DFT results

formula & functional & remark & activation barrier relative to the adsorbed reactant [eV] \\
\hline
the reaction Ru(cyclo[CH2CHCHCHCHCH])(CO)3* → Ru(CO)3* + cyclo[CH2CHCHCHCHCH]* on Ru(10-11) & RPBE//rev-vdW-DF2 & the barrier may be too low, as DFT didn't follow the whole path; the top lies below the separated reactants or products & -0.01 \\
the reaction CHNH2* → NH2* + CH* on Mo(111) & RPBE//rev-vdW-DF2 & - & 0.55 \\